First-principles data

gas-phase dissociative electron attachment e⁻ + AlMe2(GeH3) → AlMe(GeH3) + CH3⁻
functional: ωB97M-V//ωB97X-D3(BJ)
remark: not checked against measurements
thermochemical reaction threshold ΔE(0 K): 3.49 eV

oxygen vacancy in TaN(001)/a-HfO2/TaN(001) stack with 4.8 extra O atoms per nm², distance to the outermost electrode plane 2.0 Å, interface 2, neighbours: 2 Hf, 1 Ta, sheet density 8.0×10¹³ cm⁻²
functional: r2SCAN
remark: one site in one model; the defect moves or rebonds away from this site; not checked against measurements
E_f(E_F,electrode) relative to molecular O2: 5.03 eV
scavenging energy for moving this site's O into an existing N vacancy in the electrode (negative = favourable): 3.12 eV
interface segregation energy of O from this site, nearer interface (negative if favourable): 2.17 eV

non-crystalline Si3N4 with 4.3 surface NH2 and 4.3 surface NH per square nanometer, reaction N-H* + HfCp2Cl2 → N-Hf(C5H5)2Cl* + HCl (HfCp2Cl2 = dichlorobis(cyclopentadienyl)hafnium), 1.16 nm² supercell
functional: optB88-vdW//r2SCAN+rVV10
remark: r2SCAN+rVV10 missed its lab check on barriers; its edge-sharing tetrahedra may be unusually reactive; one patch of a glass that a learned potential made; the slab has a lower form
apparent activation energy relative to the separated reactants: -0.13 eV

HfCl4 on α-quartz SiO2(0001) with 9.7 geminal silanols per nm², molecularly adsorbed at 0.70 per nm²
functional: ωB97M-V//r2SCAN+rVV10
remark: the same calculation in r2SCAN+rVV10 missed its lab check
adsorption energy E_ads (negative = exothermic): -1.33 eV